- AsCrFO₄ [No. 62]: PBE+U maximum atom-resolved spin moment 2.180 μB